DFT-LDA predicts that Ni5TlP (No. 123) has a density of states within about 0.2 eV of the Fermi level of 0.244 states/eV per atom.